Simulation summary

Compound  Symmetry  Functional  Calculated band-gap energy [eV]
Mo3Se3Cl  R-3, no. 148  HSE06  0.00